When B2 CoFe (uniaxial strain ∥ [001]: +1.6%) is calculated with rVV10, the N(E) within ~0.2 eV of EF is 0.814 states/eV per atom, the average band velocity magnitude at EF is 3.669 10⁵ m/s, the near-EF spin polarization is -60.88 %, the maximum site-projected spin moment is 2.787 μ_B, the magnetocrystalline anisotropy energy (MAE, easy axis positive) is 0.025 meV/atom and the MCA energy density (+ easy axis, − easy plane) is 0.345 MJ/m³. Measurements on unstrained Fe0.5Co0.5 (alloy) find a magnetic anisotropy constant of -0.0068 MJ/m³ (293 K, K1). Measurements on unstrained CoFe (ordered CsCl type, Pm-3m) find an ordered moment of 3.05 μB (for Fe, approximate).

We ran DFT-PBEsol on MgWMn2B4 in Pmmm, orthorhombic (with the lattice vectors of MgCrMn2B4) and found that its N(E) within ~0.2 eV of EF is 0.443 states/eV per atom, its Hill shear modulus is 174.4 GPa, its Young's modulus (Voigt–Reuss–Hill average) is 431.3 GPa, its νH is 0.236, its isotropic aggregate VP is 7.737 km/s and its isotropic aggregate VS is 4.545 km/s.